Calculations on monoclinic Nb2V4Co3N3 in C2/c with DFT-r2SCAN yield a number of electrons in occupied 4d states per Nb atom of 4.1, an occupied Nb 4d band center relative to the Fermi level of -2.69 eV, a number of electrons in occupied 3d states per V atom of 3.7, an occupied V 3d band center relative to the Fermi level of -2.84 eV, a number of electrons in occupied 3d states per Co atom of 7.7 and an occupied Co 3d band center relative to the Fermi level of -2.67 eV.

Calculations on CoFe3Cr2(PO4)6 in R3 with r2SCAN+U yield a number of electrons in occupied 3d states per Co atom of 6.8, a centroid of the occupied Co 3d PDOS (E_VBM = 0) of -4.56 eV, a number of electrons in occupied 3d states per Fe atom of 5.6, a centroid of the occupied Fe 3d PDOS (E_VBM = 0) of -5.49 eV, a number of electrons in occupied 3d states per Cr atom of 4.0 and a centroid of the occupied Cr 3d PDOS (E_VBM = 0) of -2.37 eV.

Calculations on orthorhombic Ru5Ir3 in Cmmm with DFT-r2SCAN yield a number of electrons in occupied 4d states per Ru atom of 7.1, an occupied Ru 4d band center relative to the Fermi level of -3.21 eV, a number of electrons in occupied 5d states per Ir atom of 7.8 and an occupied Ir 5d band center relative to the Fermi level of -3.87 eV.

With DFT-r2SCAN, we obtain for monoclinic Sr3In4Ga2 in C2/m a number of electrons in occupied 4p states per Ga atom of 2.5 and an occupied Ga 4p band center relative to the Fermi level of -2.54 eV.

With r2SCAN+rVV10, we obtain for monoclinic Sn4SbSe7 in Cm a number of electrons in occupied 4p states per Se atom of 4.5 and an occupied Se 4p band center relative to the Fermi level of -3.14 eV.

Calculations on trigonal Mg2CdO3 in P-3m1 with DFT-r2SCAN yield a number of electrons in occupied 4d states per Cd atom of 9.9, a centroid of the occupied Cd 4d PDOS (E_VBM = 0) of -6.66 eV, a number of electrons in occupied 2p states per O atom of 5.4 and a centroid of the occupied O 2p PDOS (E_VBM = 0) of -1.85 eV.

With DFT-r2SCAN, we obtain for YOsPO in P4/nmm a number of electrons in occupied 4d states per Y atom of 1.4, an occupied Y 4d band center relative to the Fermi level of -4.51 eV, a number of electrons in occupied 5d states per Os atom of 7.2, an occupied Os 5d band center relative to the Fermi level of -3.09 eV, a number of electrons in occupied 3p states per P atom of 3.4 and an occupied P 3p band center relative to the Fermi level of -4.78 eV.

Calculations on monoclinic BaYCoMnO5 in Cm with r2SCAN+U yield a number of electrons in occupied 3d states per Mn atom of 5.0, an occupied Mn 3d band center relative to the Fermi level of -4.07 eV, a number of electrons in occupied 2p states per O atom of 5.1 and an occupied O 2p band center relative to the Fermi level of -3.63 eV.

With DFT-r2SCAN, we obtain for monoclinic ordered ScHf0.5Zr0.5P2 in P2/m a number of electrons in occupied 3d states per Sc atom of 1.9, an occupied Sc 3d band center relative to the Fermi level of -3.27 eV, a number of electrons in occupied 5d states per Hf atom of 3.0, a number of electrons in occupied 4d states per Zr atom of 3.0, a number of electrons in occupied 3p states per P atom of 3.9 and an occupied P 3p band center relative to the Fermi level of -3.76 eV.

Calculations on orthorhombic Cs2CdGe in Cmcm with DFT-r2SCAN yield a number of electrons in occupied 4p states per Ge atom of 4.0 and a centroid of the occupied Ge 4p PDOS (E_VBM = 0) of -1.12 eV.

With r2SCAN+rVV10, we obtain for cubic Cs2EuSnCl6 in Fm-3m a number of electrons in occupied 5s states per Sn atom of 1.8, a centroid of the occupied Sn 5s PDOS (E_VBM = 0) of -6.94 eV, a number of electrons in occupied 5p states per Sn atom of 1.1, a centroid of the occupied Sn 5p PDOS (E_VBM = 0) of -6.46 eV, a number of electrons in occupied 3p states per Cl atom of 5.5 and a centroid of the occupied Cl 3p PDOS (E_VBM = 0) of -5.30 eV.

Calculations on La2NiPd3Sn4 in P-4m2 with DFT-r2SCAN yield a number of electrons in occupied 5d states per La atom of 2.1, an occupied La 5d band center relative to the Fermi level of -2.19 eV, a number of electrons in occupied 4f states per La atom of 0.2, an occupied La 4f band center relative to the Fermi level of -1.66 eV, a number of electrons in occupied 3d states per Ni atom of 8.9 and an occupied Ni 3d band center relative to the Fermi level of -1.48 eV.